Simulation summary

RPBE gives ordered P-for-Mo substitution (1 per 16 Mo sites) in Mo (Im-3m, cubic) (Mo15P cell in Pm-3m, no net charge, uniaxial-stress tension in [100], other stress components zero) a true tensile stress (at 1% tensile strain) of 2.83 GPa, a true tensile stress (at 2.5% tensile strain) of 6.69 GPa, a true tensile stress (at 5% tensile strain) of 12.3 GPa, a true tensile stress (at 7.5% tensile strain) of 16.8 GPa, a true tensile stress (at 10% tensile strain) of 20.3 GPa and a true tensile stress (at 11.2% tensile strain) of 21.3 GPa.

PBEsol gives tetragonal TaAl3 (I4/mmm, tetragonal) (D022 structure, uniaxial tension along [100] at a constant hydrostatic pressure of 8 GPa, all other stress components relaxed, stress and strain measured from the hydrostatic state) (remark: past the first instability in r2SCAN) a true tensile stress (at 13.8% tensile strain) of 23.7 GPa, a true tensile stress (at 14.4% tensile strain) of 23.4 GPa and a true tensile stress (at 15% tensile strain) of 22.1 GPa.

r²SCAN gives ordered Se-for-W substitution (1 per 16 W sites) in W (Im-3m, cubic) (W15Se cell in Pm-3m, no net charge, uniaxial-stress tension in [100], other stress components zero) a true tensile stress (at 15% tensile strain) of 26.6 GPa, a true tensile stress (at 16.2% tensile strain) of 26.2 GPa and a true tensile stress (at 17.5% tensile strain) of 25.1 GPa.

PBEsol predicts that cubic NbC (Fm-3m, cubic) (stretched along [100], otherwise unconstrained) has a true tensile stress (at 1% tensile strain) of 6.46 GPa, a true tensile stress (at 2.5% tensile strain) of 14.8 GPa and a true tensile stress (at 5% tensile strain) of 25.7 GPa.

r²SCAN predicts that ordered Sb-for-As substitution (1 per 8 As sites) in GaAs (F-43m, cubic) (electrically neutral F-43m cell of Ga8As7Sb, tensile test along [111], fully relaxed apart from the imposed strain) has a true tensile stress (at 15% tensile strain) of 12.2 GPa, a true tensile stress (at 16.2% tensile strain) of 12.1 GPa and a true tensile stress (at 17.5% tensile strain) of 11.7 GPa.

r²SCAN predicts that trigonal Pd2Al3 (P-3m1, trigonal) (D5_13, tensile loading in the [2-1-10] direction under uniaxial stress) (remark: past the first instability in r2SCAN) has a true tensile stress (at 15% tensile strain) of 19.8 GPa, a true tensile stress (at 17.5% tensile strain) of 20.9 GPa, a true tensile stress (at 20% tensile strain) of 21.3 GPa, a true tensile stress (at 22.5% tensile strain) of 21.3 GPa, a true tensile stress (at 25% tensile strain) of 21.0 GPa and a true tensile stress (at 27.5% tensile strain) of 20.5 GPa.

RPBE predicts that ScN (Fm-3m) (in tension along [110], other stresses relaxed) (remark: past the first instability in r2SCAN) has a true tensile stress (at 22.5% tensile strain) of 38.8 GPa, a true tensile stress (at 25% tensile strain) of 39.4 GPa, a true tensile stress (at 27.5% tensile strain) of 39.7 GPa, a true tensile stress (at 30% tensile strain) of 39.6 GPa, a true tensile stress (at 32.5% tensile strain) of 39.3 GPa and a true tensile stress (at 35% tensile strain) of 38.6 GPa.

RPBE predicts that ordered Ta-for-Ti substitution (1 per 8 Ti sites) in TiN (Fm-3m, cubic) (neutral Ti7TaN8 cell of symmetry Fm-3m, in tension along [100], other stresses relaxed) has a true tensile stress (at 15% tensile strain) of 27.6 GPa.

rev-vdW-DF2 predicts that P (Cmce) (black-phosphorus-type structure, axes a < c < b, in tension along [001], other stresses relaxed) has a true tensile stress (at 15% tensile strain) of 5.35 GPa, a true tensile stress (at 17.5% tensile strain) of 5.93 GPa, a true tensile stress (at 20% tensile strain) of 6.45 GPa, a true tensile stress (at 22.5% tensile strain) of 6.82 GPa, a true tensile stress (at 25% tensile strain) of 7.09 GPa and a true tensile stress (at 27.5% tensile strain) of 7.32 GPa.

r²SCAN predicts that cubic NaCl (Fm-3m, cubic) (stretched along [111], otherwise unconstrained) (remark: past the first instability in r2SCAN) has a true tensile stress (at 22.5% tensile strain) of 8.26 GPa, a true tensile stress (at 25% tensile strain) of 9.00 GPa, a true tensile stress (at 27.5% tensile strain) of 9.72 GPa, a true tensile stress (at 30% tensile strain) of 10.3 GPa, a true tensile stress (at 32.5% tensile strain) of 10.9 GPa and a true tensile stress (at 35% tensile strain) of 11.4 GPa.

r²SCAN predicts that cubic Al3Sc (Pm-3m, cubic) (L1_2 structure, at 8 GPa hydrostatic pressure, uniaxial tension along [100], other stresses relaxed, stress and strain measured from the pressurized state) has a true tensile stress (at 15% tensile strain) of 21.3 GPa.

RPBE gives cubic Rh (Fm-3m, cubic) ([111] tensile test at a constant confining pressure of 4 GPa, other stresses relaxed, stress and strain measured from the hydrostatically compressed state) (remark: past the first instability in r2SCAN) a true tensile stress (at 25% tensile strain) of 37.4 GPa and a true tensile stress (at 27.5% tensile strain) of 36.4 GPa.